Calculated properties

Compound & Space group & System & Method & Result \\
\hline
Ir2SnSi & Pmmn & - & r2SCAN & magnetization M 0.00 μB/atom \\
Ti4SiN2 & Cmcm & - & phonons alone in r²SCAN, at 300 K & mean free path of conduction electrons at 300 K with the r2SCAN meta-GGA 3.8 nm \\
K2BeSe2 & Ibam & - & G0W0@r²SCAN & G0W0 onset of fast impact ionisation for electrons 7.99 eV; calculated G0W0 band gap used for the impact ionization rates 4.57 eV; onset of fast hole impact ionization (II) in one-shot GW 11.4 eV; G_0W_0 lifetime τ_e at E − E_CBM = 15 eV 0.65 fs \\
Li5PSe4Cl2 & Amm2 & - & HSE06 & calculated energy gap 2.41 eV \\
NdSc(PO4)2 & I-4m2 & - & Boltzmann equation in r²SCAN & coherence fraction κ_C/(κ_P + κ_C) at 300 K from r2SCAN BTE calculations 11.01 %; anisotropy factor κ_lat(max)/κ_lat(min) at T = 300 K from the BTE with the r2SCAN meta-GGA 1.06; minimum principal component of κ_ph(300 K) from the BTE at the r²SCAN level 3.88 W/(m K); ⟨Γ/ω⟩ (phonon BTE, r2SCAN, 300 K) 2.53 %; directionally averaged lattice thermal conductivity κ_L at 300 K from the r2SCAN phonon BTE 3.97 W/(m K); direction-averaged κ_L (r2SCAN, 300 K, 20 nm grains) 2.44 W/(m K) \\
Sc2Zr3N4 & P-3m1 & wavelength: 633, thickness: 10 & PBEsol & smallest principal plasma frequency ħω_p 2.59 eV; second-largest principal plasma energy ħω_p as a fraction of the largest 0.99; reflectance at 633 nm 49 %; −ε_1/ε_2 at 633 nm 0.35; CIE 1976 lightness (L*) 69; a* (+ red, − green) 8 \\
PrAuCd & P-62m & - & Meep, on r²SCAN & wire-grid polarisation extinction ratio for 193 nm light 11.9 dB; WGP transmission T (λ = 193 nm) 24 % \\
Pd5InAs & P4/mmm & - & r2SCAN & mean atomic volume 16.2 Å3/atom \\
rhombohedral antimony tritelluride & R-3m & - & optB86b-vdW & magnetization M 0.00 μB/atom \\
TaMn3Pd12 & P4/mmm & - & r²SCAN, with independent particles & thin-film extinction coefficient (k) at λ = 248 nm 2.36; refractive index n of the film at 248 nm 1.28 \\
Zn2Ga2O5 & R3m & - & r2SCAN & shear modulus 53 GPa; tensile modulus 145 GPa \\
Tb2Cr2C3(0 0 1) surface & C2/m & - & r2SCAN & specific surface energy 1.49 J/m² \\